Simulation summary

TiTa2S2Se4 (P3m1, no. 156) | HSE06+D3(BJ) (remark: doubtful: it includes the strain energy of another functional's geometry) | E_f -1.1 eV per atom
YFe2 (Fd-3m, no. 227) | PBEsol | E_f -0.1 eV per atom
Pb2CoSbO6 (Fm-3m, no. 225) | WC (remark: doubtful: it includes the strain energy of another functional's geometry) | E_f -1.2 eV per atom
Sc3Rh4Zn (R-3m, no. 166) | PET-OMat-S (machine-learned potential) | E_f -0.9 eV per atom
NbAgSi2 (P4/nmm, no. 129) | r2SCAN | E_f -0.2 eV per atom
WPtNi4Si6 (P4mm, no. 99) | SevenNet-l3i5 (machine-learned potential) | E_f -0.4 eV per atom
Ta2CrS6 (P-31m, no. 162) | MACE-MPA-0 (machine-learned potential) (remark: doubtful: it includes the strain energy of another functional's geometry) | E_f -0.9 eV per atom
CaLaAlS4 (P21/m) | PBEsol | E_f -1.8 eV per atom
Al2B4SbPAs4 (Cm) | PBEsol | E_f 0.0 eV per atom
Cs3GaF6 (I4/mmm, no. 139) | r2SCAN | E_f -3.0 eV per atom
Ge3S2Te4 (P3m1) | MACE-MPA-0 (machine-learned potential) (remark: doubtful: it includes the strain energy of another functional's geometry) | E_f 0.0 eV per atom
MoVS3Se (Pm) | LDA (remark: doubtful: it includes the strain energy of another functional's geometry) | E_f -0.9 eV per atom
CuAlSiTe4 (I-4, no. 82) | rSCAN (remark: doubtful: it includes the strain energy of another functional's geometry) | E_f -0.3 eV per atom
In4GaSb5 (I-4) | r2SCAN+SOC | E_f -0.2 eV per atom
C14H14F2N2OZn (P-1, no. 2) | rMS-RPBEl (remark: doubtful: it includes the strain energy of another functional's geometry) | E_f -0.2 eV per atom
RbKMg2BiSb (Aem2, no. 39) | PET-MAD-S 1.6 (machine-learned potential) | E_f -0.7 eV per atom
MgCd2S2Se (I4mm) | LDA (remark: doubtful: it includes the strain energy of another functional's geometry) | E_f -0.9 eV per atom
WMn4 (I4/m, no. 87) | r2SCAN (remark: doubtful: the reference from which the result counts may be unsound) | E_f 0.4 eV per atom
Zr4O4TeS3 (I4mm) | SevenNet-0+D3(BJ) (machine-learned potential) | E_f -2.4 eV per atom
LiNaBi2Te4 (Imma), Imma order with 46% unlike pairs | SevenNet-l3i5 (machine-learned potential) | E_f -0.5 eV per atom
Ga6AlAsSb6 (R3m, no. 160) | PBEsol | E_f -0.1 eV per atom
VAl2Fe (Cccm) | r2SCAN (remark: doubtful: it includes the strain energy of another functional's geometry) | E_f -0.1 eV per atom
La3Rh2ZnGa2 (Ima2, no. 46) | PET-OMat-S (machine-learned potential) | E_f -0.6 eV per atom
Cu2ZnSnS2Se2 (P1), P1 order with 50% unlike pairs | PBEsol | E_f -0.4 eV per atom
Mg2ScWO6 (C2/m, no. 12) | TM (remark: doubtful: it includes the strain energy of another functional's geometry) | E_f -2.6 eV per atom
Ti4Ru3 (R-3, no. 148) | PBEsol | E_f -0.6 eV per atom
TiTa3C3Si (R3m, no. 160) | MACE-MPA-0 (machine-learned potential) | E_f -0.6 eV per atom
Hf4Si2GeZn (P-6m2) | PBEsol | E_f -0.4 eV per atom
Pd4Co5 (I4/mmm, no. 139), FM state | r2SCAN | E_f 0.0 eV per atom
SnGaSiN3 (Cc, no. 9) | MS2 (remark: doubtful: it includes the strain energy of another functional's geometry) | E_f -0.3 eV per atom
AgAu2InBi2 (P-4m2, no. 115) | HSE06 (remark: doubtful: it includes the strain energy of another functional's geometry) | E_f 0.0 eV per atom
Pt3Au8 (C2/m, no. 12) | r2SCAN | E_f 0.0 eV per atom